Calculated properties

Within r²SCAN, Hf3Ti2NbCoSb2 (Amm2, no. 38) is found to have a volume of 19.0 Å³/atom.

BaAl2S4 (P4/nbm) was studied in HSE06, where its volume equals 25.8 Å³/atom.

Within r²SCAN, wolframite-type GaTaO4 is found to have a volume of 10.7 Å³/atom.

Within r²SCAN, Zr4Zn2O (P-1, no. 2) is found to have a volume of 17.5 Å³/atom.

Co2Ni2GeSi3 (Fmm2) was studied in PET-OMat-S (machine-learned potential) (remark: doubtful: it relaxed to a cell whose proportions differ from the given one's by over 8%), where its volume equals 11.9 Å³/atom.

Within r²SCAN, Hf3TiMo4N4 (I4mm) is found to have a volume of 12.8 Å³/atom.

V4N (Pm-3m, no. 221) was studied in HSE06, where its volume equals 11.7 Å³/atom.

CaCuSn (P4/nmm, no. 129) was studied in PBEsol, where its volume equals 22.6 Å³/atom.

Within PBEsol, Ti2V4W3 (P-3m1, no. 164) is found to have a volume of 14.5 Å³/atom.

Within r²SCAN, Ba2Sr6Mg (Immm, no. 71) is found to have a volume of 52.9 Å³/atom.

Ti8Nb (I4/mmm) was studied in PBEsol, where its volume equals 16.8 Å³/atom.

YSc2Ag3S6 (P31m, no. 157) was studied in SCAN+rVV10, where its volume equals 21.3 Å³/atom.